Computed values

Crystal & System & Method & Remark & Harmonic wavenumber [cm-1] \\
\hline
SiO$_2$(101) (α-cristobalite, 4.9 single silanols/nm²) & loss peak (mostly the O-H stretch of hydrogen-bonded OH bonded to Si) in the infrared difference spectrum (after less before, reacting groups only, field normal to the surface, 20 cm-1 line width) of the step O-HfCl3* + glycol → O-HfCl2(OCH2CH2OH)* + HCl (earlier: HfCl4 binds at O-H and loses Cl as HCl), 1.6 nm² cell & r²SCAN+rVV10 & such values missed their lab check in r2SCAN+rVV10; the product may have lower forms & 3634 \\